Calculated properties

[rSCAN] Zr6CoAl2 (P-62m): density of states N(E) averaged over approximately E_F ± 0.4 eV = 0.966 states/eV per atom
[DFT (PBE)] CoPdSi₂(001) slab (P2₁), slab thickness = 13.8 Å: density of states at the Fermi level = 0.398 states/eV per atom
[DFT-LDA] GeBi₂Te₄ (R3m), 2D sheet, 2 monolayers: cleaving energy = 0.37 J/m^2
[DFT-LDA] GeSi₄C(010) slab (Imm2), slab thickness = 3.6 Å: nearest-neighbor distance averaged over all atoms = 2.192 Å, distance between the top and bottom atomic planes of the slab = 2.747 Å, shortest interatomic distance = 1.920 Å
[DFT (PBEsol)] TiCo(110) slab (Pm-3m), slab thickness = 8.3 Å (remark: doubtful): specific surface energy = 1.95 J/m^2
[DFT (PBEsol)] Ge₂SnSiO₈ (P1): bulk modulus = 25 GPa
[DFT (PBEsol)] WC-type NbN (P-6m2), Sn substituting for Nb, under +0.75% of biaxial strain in the (0001) plane, 12.5% Sn: density of states N(E) averaged over approximately E_F ± 0.4 eV = 0.185 states/eV per atom
[DFT (PBEsol)] MoPO₅ (P4/n), neutral missing Mo atom (v_{Mo}), 28-atom supercell: net spin magnetization integrated over the cell = 1.999 Bohr magnetons, max. atomic spin moment m_s = 1.332 Bohr magnetons
[PET-OMat-S (machine-learned potential)] MgZnSSe(11-20) slab (P3m1), slab thickness = 10.1 Å: specific surface energy = 0.40 J/m^2
[DFT (PBE)] ordered Ge₀.₅Si₂.₅N₄ (I-4), neutral missing N atom (v_{N}) (next to 1 Ge and 2 Si), 28-atom supercell: computed largest energy gap near the Fermi level = 1.200 eV, computed E_gap (HOMO-LUMO) = 0.276 eV
[DFT (PBEsol)] Fe3Ni (Fm-3m): longitudinal acoustic velocity (polycrystalline average) = 6.111 km/s, transverse wave speed c_T in a polycrystalline solid = 3.115 km/s, θ_D from elastic constants = 465.9 K
[DFT (PBE)] PtSe2, As substituting for Se in a sheet, 1 in 24 (remark: doubtful): electron work function = 5.34 eV
[r2SCAN meta-GGA] α-Zr(11-20) slab (P6₃/mmc), slab thickness = 9.6 Å: electron work function = 3.08 eV [experiment: Zr (hcp, P63/mmc): work function = 4.1 eV (298.15 K)]
[rev-vdW-DF2] BN (P-6m2), 2D sheet, 2 monolayers (remark: doubtful): electron affinity (EA) = 1.57 eV [experiment: BN (cubic, F-43m): electron affinity = -0.3 eV]
[r2SCAN meta-GGA] NbP (I4₁md): a = 3.338 Å, c-axis length = 11.44 Å [experiment: a = 3.334, c = 11.378 Å (β, NbAs type)]
[DFT (PBE)] TiSbSe₂Te₂ (Pm), 2D sheet, 1L: electron work function = 5.12 eV
[DFT (PBE)] CsCl-type CsH(110) slab (Pm-3m), slab thickness = 8.2 Å: distance between the top and bottom atomic planes of the slab = 5.421 Å, shortest interatomic distance = 3.225 Å
[MACE-MPA-0 (machine-learned potential)] Ga2AsSb (P3m1): formation energy per atom = -0.22 eV per atom
[MACE-MPA-0 (machine-learned potential)] MgSn₂ZnO₄ (P4/mmm): bulk modulus = 101 GPa
[revPBE] ordered Sn₀.₅Ge₀.₂₅Si₀.₂₅(110) slab (C2/m), H-terminated 6.1 Å slab: IP = 4.96 eV
[SevenNet-0 (machine-learned potential)] HfZrN(100) slab (Cmmm), slab thickness = 15.0 Å: specific surface energy = 1.62 J/m^2
[r2SCAN meta-GGA] Hf₃TiC₂N₂ (R3m), neutral N-on-C antisite (N_{C}) (next to 3 Hf and 3 Ti), 32-atom supercell, elemental reference states: defect formation energy = -1.61 eV
[DFT (PBEsol)] AgCu(11-20) slab (P3m1), slab thickness = 8.2 Å: nearest-neighbor distance averaged over all atoms = 2.512 Å, distance between the top and bottom atomic planes of the slab = 7.071 Å, shortest interatomic distance = 2.392 Å
[HSE06@PBE] ordered W₀.₅Mo₀.₅Te₂, 2D sheet: IP = 4.87 eV